Relaxed structures from a DFT study of Zn on Cu's site next to Zn on Cu's site in Cu2O (Pn-3m)

They can include metastable forms, forms that only their symmetry keeps from distorting, and reference structures, such as a clean host or a free molecule. Many lattices were held, and may come from another functional. Learned potentials proposed many of the starting structures, and made any amorphous part.

A supercell with the defect (78 Cu, 40 O and 2 Zn atoms), relaxed in r2SCAN:
120
Lattice="-8.494 4.247 8.494 8.494 -8.494 4.247 8.494 4.247 8.494" pbc="T T T"
Cu 2.072 -0.006 2.053
O 3.172 -1.024 3.121
Cu 6.319 -6.46 4.249
Cu 4.203 -4.321 4.234
Cu 2.163 -2.106 4.216
Cu -0.045 -0.043 4.19
Cu 4.243 0.016 4.2
Cu -2.139 2.069 4.252
O 0.986 1.051 5.247
O 5.291 -3.316 5.32
O -3.214 1.032 5.327
O 5.321 1.043 5.281
Cu 8.464 -6.444 6.331
Cu 4.291 -2.144 6.312
Cu 2.128 0.043 6.27
Cu 4.241 2.104 6.34
Cu 6.365 -4.345 6.392
Cu 8.445 -2.171 6.373
Cu 0.066 -2.118 6.375
Cu 6.329 -0.059 6.361
Cu -2.121 -0.019 6.365
Cu -0.018 2.125 6.351
Cu -4.117 2.194 6.432
O 3.28 -0.964 7.282
O 7.448 -5.387 7.446
O -1.028 -1.062 7.411
O 7.436 -1.059 7.445
O 7.224 2.995 7.441
O -1.029 3.209 7.435
O 3.182 3.186 7.398
O -5.082 3.362 7.477
Cu 2.261 -1.973 8.424
Cu 10.566 -6.359 8.481
Cu 4.264 -4.289 8.507
Cu 8.496 -4.279 8.476
Cu 6.378 -2.127 8.503
Cu 10.636 -2.112 8.466
Cu 0.045 0 8.461
Cu 4.26 -0.001 8.497
Cu 8.534 -0.014 8.492
Cu -2.086 2.132 8.495
Cu 2.142 2.119 8.469
Cu 4.203 4.232 8.517
Cu 8.304 4.157 8.468
Cu 6.202 2.003 8.569
O 9.629 1.118 9.446
O 9.566 -3.192 9.504
O 1.272 -3.005 9.549
O 1.139 1.016 9.537
O -3.16 1.068 9.55
O 5.305 -3.187 9.553
O 5.219 0.973 9.721
Cu 8.526 2.101 10.549
Cu 6.397 -4.228 10.614
Cu 10.612 -4.246 10.59
Cu 0.071 -2.062 10.579
Cu 8.547 -2.127 10.598
Cu 12.728 -2.12 10.606
Cu -2.146 -0.052 10.601
Cu 2.172 -0.03 10.65
Cu 10.621 0.029 10.554
Cu -0.005 2.022 10.558
Cu -4.25 2.14 10.579
Cu -2.118 4.246 10.639
Cu 6.329 4.184 10.615
Zn 1.9 -4.493 10.654
Cu 4.305 -2.097 10.654
Cu 6.392 -0.039 10.698
Cu 4.169 2.093 10.721
Cu 2.071 4.253 10.657
O 11.614 -1.081 11.639
O -1.156 3.009 11.588
O 7.42 3.103 11.63
O -1.124 -1.164 11.654
O 3.206 -1.096 11.746
O 7.555 -1.042 11.696
O 3.101 3.182 11.737
Cu -0.068 -0.096 12.723
Cu -2.178 1.98 12.71
Cu -0.136 4.049 12.699
Cu 8.508 -4.223 12.757
Cu 4.44 -4.092 12.805
Cu 2.081 -2.139 12.761
Cu 10.586 -2.126 12.751
Cu 6.48 -2.035 12.803
Cu 4.262 -0.024 12.809
Cu 8.595 0.027 12.768
Cu 2.049 2.069 12.755
Cu 6.387 2.077 12.753
Cu 4.178 4.237 12.786
Cu 2.03 6.209 12.767
O 0.968 -3.263 13.702
O 0.974 0.985 13.784
O 9.662 1.077 13.835
O 0.872 5.111 13.776
O 9.526 -3.152 13.851
O 13.737 -3.211 13.859
O 5.415 -3.019 13.925
O 5.346 1.036 13.857
Cu 2.039 4.13 14.811
Cu 12.685 -2.157 14.944
Cu 8.509 -2.071 14.946
Cu 4.264 -2.026 14.947
Cu 2.074 -0.007 14.869
Cu 6.435 0.025 14.949
Cu 10.653 -0.023 14.934
Cu 4.273 2.124 14.882
Zn 0.259 6.583 14.907
O 3.201 3.212 15.905
O 11.621 -1.133 16.048
O 3.145 -1.004 15.979
O 7.509 -0.987 16.056
Cu 6.375 -2.092 16.998
Cu 4.248 0.042 17.019
Cu 8.603 0.162 17.023
Cu 6.423 2.125 16.99
Cu 4.254 4.284 16.967
Cu 2.301 6.447 16.97
O 5.344 1.092 18.062
Cu 6.256 -0.078 19.149
